| Crystal | Space group | System | Theory | Remark | Result |
|---|---|---|---|---|---|
| bare TiN(100) slab | - | reaction ZrCl4 → ZrCl3* + Cl* at a full inhibitor layer of butanethiol (bound by BuSH → C4H9S* + ½ H2; 5.6 per nm²), less one molecule per cell,, 1.78 nm² slab cell, gas phase at 10 Pa | transition-state theory on r²SCAN+rVV10 | not checked against measurements; an unconfirmed saddle; its electronic state is in doubt; other bonds change too; the inhibitors move aside, over an unknown barrier; the reference layer relaxed to a lower form; with estimated vibrations | log10 of the net rate per site in s⁻¹ at 150 °C, ignoring competing reactions -10.8; log10 of the net rate per site in s⁻¹ at 250 °C, ignoring competing reactions -9.0; log10 of the net rate per site in s⁻¹ at 350 °C, ignoring competing reactions -8.1 |
| dried amorphous SiO2, with strained, exposed Si and 1.4 free OH per nm² | - | C atom (in CH3O; bonded to 3 H and O) of reacted Hf(OMe)4 (split into C3H9HfO3 (on O and Si) and CH3O (on Si)), coverage 0.69 per nm² | HSE06 ΔSCF on r²SCAN+rVV10 geometries | not checked against measurements; one small patch, and a learned potential made the glass; the surface is metastable, as it has a lower form; other products may be lower | binding-energy shift of the C 1s photoemission line relative to C attached to 3 H and one O in gaseous tetramethoxyhafnium -0.08 eV |
| alpha-Al2O3 | R-3c | vacancy of Al next to interstitial H, charge 0, spin 1, about C1 symmetry, nucleus: H with 1 O at 0.98 Å, part of the defect, 3.22 Å from the atom with the most spin | r²SCAN on HSE06 geometries | the ground state is unsure | ¹H isotropic hyperfine coupling constant -0.13 MHz; ¹H dipolar hyperfine coupling T (A∥ = a<sub>iso</sub> + 2T) 2.19 MHz; integrated spin magnetization in the atom's Voronoi volume 0.002 electrons |
| gas-phase reaction Ti(C5Me5)H3 → Ti(C5Me5)H2 + H | - | - | a collision-limit estimate on r²SCAN-D4//PBE0-D3(BJ) | not checked against measurements; a structure keeps a stray imaginary mode | upper limit of log10 k∞ (k∞ in s⁻¹) at 200 °C -9.6; upper limit of log10 k∞ (k∞ in s⁻¹) at 300 °C -4.7; upper limit of log10 k∞ (k∞ in s⁻¹) at 400 °C -1.2 |
| ruthenium monoaluminide (RuAl) | Pm-3m, No. 221 | freestanding (110) thin film (t = 0.63 nm), 3 atomic planes, ordered array of 7.9 N adatoms per nm² on the upper surface | PBEsol on rescaled r²SCAN geometries | this method missed its lab check on elements' work functions | average work function of the top and bottom surfaces 5.27 eV |
| Sn-substituted InAs (F-43m, 3.12% Sn occupancy on the In site, 5.6×10²⁰ cm⁻³) | - | periodically arranged neutral impurities, cell dimensions from r2SCAN+rVV10 for the undoped crystal, no spin-orbit interaction | HSE06 on r²SCAN geometries | this method missed its lab check; the sampled k-points may miss some valleys | increase in the absorption threshold energy on adding the same number of electrons to the undoped host in jellium 1.449 eV; electron optical effective mass (undoped host, same electron concentration, jellium background) 0.228 m_0; unscreened ħω_p (undoped host, same electron count, jellium background) 1.83 eV |
| beta-trisilicon tetranitride | P6<sub>3</sub>/m, No. 176 | H-B pair (H<sub>i</sub>–B<sub>Si</sub>), total magnetic moment 0 μB for q = 0 and 1 μB for q = -1, metastable configuration at q = -1 | HSE | it has rearranged away from the named sites; one charge is never the lowest (negative U); one vibration describes it poorly; such values missed their lab check | Huang–Rhys factor for lattice relaxation after the charge-state change -1 → 0, evaluated in charge state 0 13; effective phonon frequency ħΩ for charge state 0 in the 0/-1 configuration coordinate diagram 106 meV; effective phonon frequency ħΩ for charge state -1 in the 0/-1 configuration coordinate diagram 116 meV; emission FWHM at 0 K for hole capture in charge state -1 0.61 eV |
| wurtzite aluminium nitride | P6<sub>3</sub>mc, No. 186 | Ti-Li pair (Ti<sub>Al</sub>–Li<sub>Al</sub>), ground-state configuration in each charge state | DD-r²SCAN | not checked against measurements | charge-state -1 relaxation volume, Fermi level pinned to the valence band edge 5.2 Å^3; relaxation volume (charge state -1, electron reservoir at the CBM) -1.8 Å^3; formation energy shift per percent of tensile biaxial (001) strain, q = -1, at E<sub>F</sub> = E<sub>V</sub> -289 meV/%; dE_f/dε for uniaxial stress ∥ [100] (ε > 0 in tension, q = -1, E<sub>F</sub> = E<sub>VBM</sub>, min. over orientations) -115 meV/%; formation energy change per unit tensile strain under [100] uniaxial stress, highest value over orientations, q = -1, E<sub>F</sub> at the valence band maximum -97 meV/% |
| hydroxylated monoclinic ZrO<sub>2</sub>(-111) with 4.5 bridging OH nm⁻² | - | reaction O-H* + Ru(EtCp)2 → O-Ru(EtCp)* + EtCpH (Ru(EtCp)2 = bis(ethylcyclopentadienyl)ruthenium), 1.33 nm² surface unit cell | ωB97M-V//r²SCAN+rVV10 | not checked against measurements | E(adsorbed products) − E(separated reactants) 0.39 eV; ΔE, separated reactants → separated products 2.15 eV; reaction energy between isolated reactants and isolated products, surface annealed 1.31 eV; energy required to desorb the gaseous product 1.76 eV |
| P-substituted Si<sub>3</sub>Ge (P-4m2 host, 6.25% P occupancy of the Ge sites, 7.5×10²⁰ dopants per cm³) | - | long-range-ordered alloy, periodic impurities in the neutral charge state, lattice vectors from r2SCAN before doping, defect point group -42m | r²SCAN | not checked against measurements | mean NN distance d<sub>NN</sub> of P 2.351 angstrom; deviation of the phosphorus position from the ideal site 0.00 angstrom; mean radius R<sub>1</sub> of the replaced atom's first coordination shell in the dopant-free host 2.396 angstrom |
| an O vacancy near the interface of amorphous Hf0.5Zr0.5O2 on amorphous SiO2 | - | 3.1 Å into the amorphous SiO2 from interface 1, at a site bonded to 2 Si | HSE | one site in one model | spin-only total magnetic moment of the supercell, charge state +2 0.00 μ_B; shortest Si-Si distance across the vacancy in charge state +2 3.91 angstrom |
| InGaZnO<sub>4</sub> (amorphous) | - | O atom (of a hydroxyl; neighbours Zn at 2.02 Å (which has 5 O), Zn at 2.14 Å (4 O), In at 2.40 Å (6 O); H at 0.989 Å; 0.99 Å from the defect) at interstitial H (charge -1; as a hydroxyl; nearest metals Zn at 2.4 Å, Zn at 2.4 Å, Zn at 2.5 Å, In at 2.7 Å and Ga at 2.8 Å) | HSE06 on r²SCAN geometries | such values missed their lab check; a learned potential made the glass; metals trap two of the electrons, and in HSE06 such forms are almost never as stable as charge +1; includes a lasting rearrangement of the glass | ¹⁷O quadrupole coupling constant (C_Q) -4.25 MHz; quadrupole asymmetry parameter η 0.21 |
| ruthenium thermal ALD on Ru(0001), metal precursor [RuCl2(CO)3]2, co-reactant HCHO | - | doses: 10 Pa for 2 s then 100 Pa for 10 s, with 5 s purges | a mean-field microkinetic model on r²SCAN+rVV10//rev-vdW-DF2 (worse than guessing on published processes) | this model missed its lab check; the model has no sink for the precursor's carbon, so any that stays limits growth; self-limited growth; the outcome rests on a by-product's vapour pressure, which is very unsure | net GPC (Ru, 400 °C) 5.5 atoms/nm² |
| cristobalite-like germanium(IV) selenide | I-42d, No. 122 | P-on-Ge substitution (P<sub>Ge</sub>), Δμ<sub>i</sub> = 0 for all elements, relative to the elemental phases | rev-vdW-DF2 with HSE06 band edges | not checked against measurements | midgap formation energy 1.11 eV; favored charge state for the Fermi level at the gap center 1 e |
| amorphous In-Ga-Zn oxide (In:Ga:Zn = 5:1:3) | - | O atom (of a hydroxyl; neighbours Zn at 2.03 Å (which has 4 O), Zn at 2.08 Å (4 O), In at 2.28 Å (6 O); H at 0.996 Å; 1.0 Å from the defect) at interstitial H (charge +1; as a hydroxyl; nearest metals Zn at 2.3 Å, Zn at 2.6 Å, In at 2.6 Å, In at 2.6 Å and Ga at 2.8 Å), 1 eV broadening, energy scale calibrated to ZnO's measured peak | r²SCAN with a full core hole | not checked against measurements; a learned potential made the glass | height of the only peak in the O K-edge absorption cross-section 1.89 Mb |
| unsupported (111) nanosheet of 5 cation layers taken from the cubic P-43m polymorph of HfO<sub>2</sub> | - | at +1.5% biaxial strain, bare, held to its symmetry | one-shot HSE06 on r²SCAN+rVV10 orbitals and geometries | this method missed its lab check; keeps its phase only while its symmetry is held; the k-mesh can miss a band edge | E<sub>vac</sub> − E<sub>VBM</sub>(bulk) at the positive polar surface 8.29 eV; ionization energy from the bulk VBM at the negative polar surface 8.25 eV |
| gaseous MoO3 | - | name: molybdenum trioxide | ωB97M-V without VV10//ωB97X-D3(BJ) | not checked against measurements | mean static electronic polarizability ⟨α⟩ 6.45 Å^3 |
| the gas-phase ion-pair formation e⁻ + SnOCl2 → SnOCl⁺ (rearranged) + Cl⁻ + e⁻ | - | - | ωB97M-V//ωB97X-D3(BJ) | not checked against measurements | thermochemical onset at 0 K 7.79 eV |
| gaseous Co(CO)2(NO)(PH3) | - | name: dicarbonyl(nitrosyl)(phosphine)cobalt | ωB97X-D3(BJ) | - | zero-point energy correction 1.409 eV |
| clean Si(001)-2×1 | - | band of the symmetric Si-H stretch of SiH3 bonded to Si (one mode per cell) at the reacting site after the step SiH4(g) → SiH3* + H* (at the two atoms of one dimer (bare Si and bare Si)), 2.4 nm² cell | rev-vdW-DF2 | the product may have lower forms | ω<sub>harm</sub> 2121 cm⁻¹ |
| CHCCC/Mo(110) | - | - | r²SCAN+rVV10//rev-vdW-DF2 | the same calculation in rev-vdW-DF2 missed its lab check | formation energy referenced to gas-phase CH<sub>4</sub> and H<sub>2</sub> 3.97 eV |
| stepped Ir(211) with one Ir atom at a depth of 0.7 Å replaced by Co | - | - | RPBE on rescaled rev-vdW-DF2 geometries | the same calculation in rev-vdW-DF2 missed its lab check on pure metals | substitutional formation energy referenced to ferromagnetic solid Co and to solid Ir 0.05 eV; solute segregation energy (zero at the corresponding site 4.6 Å deep, negative where this site is more stable) -0.06 eV |
| amorphous Ga<sub>2</sub>O<sub>3</sub> containing an H_i defect | - | 180-atom model no. 8 | HSE | a learned potential made the glass; not checked against measurements; the RPA puts such levels lower in energy | position of the (+1/-1) defect level below the bottom of the conduction band (energetically most favourable site for each charge, hydride centres only at -1) -0.12 eV; depth of the thermodynamic transition level ε(+1/-1) below the CBM, using the most stable site for each charge -0.12 eV |
| SiMe4 adsorbed on hydroxylated hexagonal La2O3(0001), with 10.0 OH per nm² | - | coverage 0.83 per nm², intact | r²SCAN+rVV10 | one of several forms of this termination; the surface is metastable, as it has a lower form | E<sub>def</sub>(surface) 0.01 eV; ΔE<sub>def</sub> of the adsorbate 0.01 eV; interaction energy of the deformed adsorbate and surface -0.54 eV; nonlocal vdW term of the adsorption energy -0.34 eV |
| amorphous In-Ga-Zn-O (In:Ga:Zn = 2:3:1) | - | O atom (of a hydroxyl; neighbours Ga at 2.01 Å (which has 5 O), Zn at 2.05 Å (5 O), Ga at 2.14 Å (5 O); H at 1.000 Å; 1.0 Å from the defect) at interstitial H (charge -1; as a hydroxyl; nearest metals Zn at 2.5 Å, Ga at 2.5 Å, Ga at 2.6 Å, Ga at 2.8 Å and Ga at 3.2 Å) | LAK on r²SCAN geometries | such values missed their lab check; a learned potential made the glass; metals trap two of the electrons, and in HSE06 such forms are almost never as stable as charge +1 | ¹⁷O quadrupole coupling constant (C_Q) -5.05 MHz; quadrupole asymmetry parameter η 0.58 |
| the reaction (CH3)2NNH2* → CH3N(CH2)NH2* + H* on W(110) | - | - | rev-vdW-DF2 | this method missed its lab check | intrinsic activation energy of the surface step, from the adsorbed reactant 0.47 eV; apparent activation energy relative to the gas-phase reactant -1.41 eV |
| elementary step Si<sub>3</sub>H<sub>8</sub>* + * → SiH<sub>3</sub>SiH<sub>2</sub>* + SiH<sub>3</sub>* on Si-terminated NbSi<sub>2</sub>(10-12) | - | - | harmonic transition-state theory on RPBE//rev-vdW-DF2 | it probably has a faster way to split; no saddle was found on the path | log10 k<sub>f</sub>(200 °C) in s⁻¹ 12.9; log10 k<sub>f</sub>(300 °C) in s⁻¹ 13.0; log10 k<sub>f</sub>(400 °C) in s⁻¹ 13.1; log10 of the site-normalized backward rate constant in s⁻¹ at unit coverages, 300 °C 5.4; base-10 logarithm of the reactive sticking coefficient at 300 °C -4.5 |
| gaseous InO2 | - | name: indium dioxide | CCSD(T)//ωB97X-D3(BJ) | not checked against measurements; a ground state's spin is unsure | adiabatic ionization energy 9.77 eV |
| Ni5Al3 | Cmmm | Al on Ni's site, the 4h Ni site, with the a axis shorter than b | RPBE + defect scattering theory | not checked against measurements | isotropic average of the dilute-limit defect resistivity per at.% 23.2 μΩ cm per at.% |
| elementary step CH<sub>3</sub>CH(CH)CH<sub>3</sub>* → CH<sub>3</sub>CH(C)CH<sub>3</sub>* + H* at the Al/Ni-terminated (110) surface of NiAl | - | - | RPBE//rev-vdW-DF2 | - | intrinsic activation energy of the surface step, from the adsorbed reactant 0.40 eV |
| isolated neutral Ni–Re atom pair | - | for the lowest-energy unrestricted determinant found | scalar-relativistic r²SCAN | - | net number of unpaired electrons at 0.8 Å 3; net number of unpaired electrons at 0.9 Å 3; net number of unpaired electrons at 1 Å 3; net number of unpaired electrons at 1.1 Å 3; net number of unpaired electrons at 1.2 Å 3; net number of unpaired electrons at 1.3 Å 3 |
| bilayer of PtSSe (S-Pt-Se from the bottom) on H-MoTe2 in AbA CbA stacking | - | stacking sequence read from the bottom up, capital letters denote anions, lattice-matched by strain | LDA | not checked against measurements | energy relative to AbA BaC stacking -4.23 meV per unit cell; interlayer separation measured between the facing planes of atoms 2.748 angstrom; electrostatic potential difference (vacuum above minus vacuum below) 113.4 mV; rigid-layer shear mode frequency 25.0 cm⁻¹; rigid-layer compressional mode frequency 24.7 cm⁻¹ |